First-principles data

1. Zn$_{2}$Ga$_{3}$Ge$_{5}$ (P$\bar{4}$2m): r²SCAN density ρ 5.61 g/cm³, energy relative to competing phases 142 meV/atom, cohesive energy per atom 2.94 eV atom⁻¹, electronic DOS g(E$_{F}$) 0.24 per eV per atom